First-principles data

We ran a learned potential, harmonic, on a structure that the potential relaxed and DFT didn't on orthorhombic Gd<sub>2</sub>TiO<sub>5</sub> and found that its lowest optical phonon at Γ (negative if imaginary) by a learned potential is 71 cm⁻¹, its highest phonon at Γ without the LO shift by a learned potential is 850 cm⁻¹, its lowest phonon among the waves that double the cell (negative if imaginary) by a learned potential is 43 cm⁻¹, its most imaginary phonon (negative, or 0 if there is none) by a learned potential is 0 cm⁻¹, its top of the phonon spectrum by a learned potential is 860 cm⁻¹ and its mean phonon frequency by a learned potential is 343 cm⁻¹. When GdZn3ON16H32Cl7 (space group Pm) is calculated with a learned potential, harmonic, on a structure that the potential relaxed and DFT didn't, the lowest optical phonon at Γ (negative if imaginary) by a learned potential is -67 cm⁻¹, the highest phonon at Γ without the LO shift by a learned potential is 3529 cm⁻¹, the lowest phonon among the waves that double the cell (negative if imaginary) by a learned potential is -67 cm⁻¹, the most imaginary phonon (negative, or 0 if there is none) by a learned potential is -67 cm⁻¹ and the top of the phonon spectrum by a learned potential is 3531 cm⁻¹. We ran a learned potential, harmonic, on a structure that the potential relaxed and DFT didn't on trigonal Sr<sub>7</sub>Mg<sub>4</sub>Cd<sub>13</sub>As<sub>16</sub> (space group P3m1, trigonal) (element: Mg) and found that its lowest optical phonon at Γ (negative if imaginary) by a learned potential is 32 cm⁻¹, its highest phonon at Γ without the LO shift by a learned potential is 267 cm⁻¹, its lowest phonon among the waves that double the cell (negative if imaginary) by a learned potential is 24 cm⁻¹, its most imaginary phonon (negative, or 0 if there is none) by a learned potential is 0 cm⁻¹, its top of the phonon spectrum by a learned potential is 269 cm⁻¹ and its mean phonon frequency by a learned potential is 131 cm⁻¹. When tetragonal Pb<sub>2</sub>BeSi<sub>2</sub>O<sub>7</sub> (space group P-42<sub>1</sub>m, tetragonal) is calculated with a learned potential, harmonic, on a structure that the potential relaxed and DFT didn't, the lowest optical phonon at Γ (negative if imaginary) by a learned potential is 39 cm⁻¹, the highest phonon at Γ without the LO shift by a learned potential is 1037 cm⁻¹, the lowest phonon among the waves that double the cell (negative if imaginary) by a learned potential is 41 cm⁻¹, the most imaginary phonon (negative, or 0 if there is none) by a learned potential is 0 cm⁻¹, the top of the phonon spectrum by a learned potential is 1083 cm⁻¹ and the mean phonon frequency by a learned potential is 441 cm⁻¹. We ran a learned potential, harmonic, on a structure that the potential relaxed and DFT didn't on trigonal Ba<sub>23</sub>HgSb<sub>8</sub>(BO<sub>3</sub>)<sub>8</sub> (space group P3m1, trigonal) and found that its lowest optical phonon at Γ (negative if imaginary) by a learned potential is 42 cm⁻¹, its highest phonon at Γ without the LO shift by a learned potential is 1289 cm⁻¹, its lowest phonon among the waves that double the cell (negative if imaginary) by a learned potential is 23 cm⁻¹, its most imaginary phonon (negative, or 0 if there is none) by a learned potential is 0 cm⁻¹, its top of the phonon spectrum by a learned potential is 1290 cm⁻¹ and its mean phonon frequency by a learned potential is 317 cm⁻¹. We ran a learned potential, harmonic, on a structure that the potential relaxed and DFT didn't on trigonal NaSrAlH<sub>2</sub>F<sub>4</sub> (space group P321, trigonal) and found that its lowest optical phonon at Γ (negative if imaginary) by a learned potential is -60 cm⁻¹, its highest phonon at Γ without the LO shift by a learned potential is 1656 cm⁻¹, its lowest phonon among the waves that double the cell (negative if imaginary) by a learned potential is -45 cm⁻¹, its most imaginary phonon (negative, or 0 if there is none) by a learned potential is -60 cm⁻¹ and its top of the phonon spectrum by a learned potential is 1656 cm⁻¹. When Ba2PtO3 (space group Immm) is calculated with a learned potential, harmonic, on a structure that the potential relaxed and DFT didn't, the lowest optical phonon at Γ (negative if imaginary) by a learned potential is -87 cm⁻¹, the highest phonon at Γ without the LO shift by a learned potential is 590 cm⁻¹, the lowest phonon among the waves that double the cell (negative if imaginary) by a learned potential is -82 cm⁻¹, the most imaginary phonon (negative, or 0 if there is none) by a learned potential is -87 cm⁻¹ and the top of the phonon spectrum by a learned potential is 788 cm⁻¹. When monoclinic ZnHfTa<sub>2</sub>O<sub>8</sub> (space group C2/c, monoclinic) is calculated with a learned potential, harmonic, on a structure that the potential relaxed and DFT didn't, the lowest optical phonon at Γ (negative if imaginary) by a learned potential is 65 cm⁻¹, the highest phonon at Γ without the LO shift by a learned potential is 864 cm⁻¹, the lowest phonon among the waves that double the cell (negative if imaginary) by a learned potential is 50 cm⁻¹, the most imaginary phonon (negative, or 0 if there is none) by a learned potential is 0 cm⁻¹, the top of the phonon spectrum by a learned potential is 908 cm⁻¹ and the mean phonon frequency by a learned potential is 372 cm⁻¹. We ran a learned potential, harmonic, on a structure that the potential relaxed and DFT didn't on monoclinic Ni<sub>16</sub>Ge<sub>15</sub>Te (space group Pm, monoclinic) and found that its lowest optical phonon at Γ (negative if imaginary) by a learned potential is 72 cm⁻¹, its highest phonon at Γ without the LO shift by a learned potential is 286 cm⁻¹, its lowest phonon among the waves that double the cell (negative if imaginary) by a learned potential is 46 cm⁻¹, its most imaginary phonon (negative, or 0 if there is none) by a learned potential is 0 cm⁻¹, its top of the phonon spectrum by a learned potential is 286 cm⁻¹ and its mean phonon frequency by a learned potential is 182 cm⁻¹. We ran a learned potential, harmonic, on a structure that the potential relaxed and DFT didn't on trigonal BaLuHO<sub>2</sub> (space group P3<sub>2</sub>21, trigonal) and found that its lowest optical phonon at Γ (negative if imaginary) by a learned potential is 57 cm⁻¹, its highest phonon at Γ without the LO shift by a learned potential is 1309 cm⁻¹, its lowest phonon among the waves that double the cell (negative if imaginary) by a learned potential is 39 cm⁻¹, its most imaginary phonon (negative, or 0 if there is none) by a learned potential is 0 cm⁻¹, its top of the phonon spectrum by a learned potential is 1342 cm⁻¹ and its mean phonon frequency by a learned potential is 365 cm⁻¹.